First-principles data

ZnGa2SnN4 (I-42m) by GW (G0W0 from HSE06) -> theoretical energy gap 2.15 eV
Ba2Bi2O2TeS2 (C2/m, no. 12) by HSE06 -> theoretical energy gap 2.11 eV
MgZn3S2Se2 (R3m, no. 160) by HSE06 -> theoretical energy gap 2.58 eV
GeSi8C (R3m, no. 160) by HSE06 -> theoretical energy gap 0.00 eV
Ta3Si4 (I4/mmm, no. 139) by optPBE-vdW -> theoretical energy gap 0.00 eV
Pb4HgS3Se2 (R3m) by HSE03+SOC -> theoretical energy gap 0.92 eV
Cd4Zn2SeS3Te2 (C2, no. 5), -3% (001) biaxial strain by AM05 -> theoretical energy gap 0.61 eV
Cu4Ni2Sn3Sb3 (R32, no. 155), +1% (11-20) biaxial strain by HISS -> theoretical energy gap 0.00 eV
Ba2Cu (I4/mmm, no. 139) by HSE06 -> theoretical energy gap 0.00 eV
Be4CdTe5 (I-4m2), -0.8% uniaxial strain along [001] by HSE06 -> theoretical energy gap 2.44 eV
Sn2GeSi9 (P3m1), +1.2% uniaxial strain along [0001] by LDA -> theoretical energy gap 0.00 eV
BaPdGe3 (I4mm, no. 107), -3% [110] uniaxial strain by HISS -> theoretical energy gap 0.00 eV